Sc4AuZn3 (P4/mmm); r2SCAN; Au quadrupolar coupling constant C_Q (absolute value): 13.0 MHz; highest nuclear quadrupole resonance frequency of gold: 6.52 MHz
Ca2Ni3IrP4 (P-4m2); r2SCAN; Ir quadrupolar coupling constant C_Q (absolute value): 259 MHz; highest nuclear quadrupole resonance frequency of iridium: 129 MHz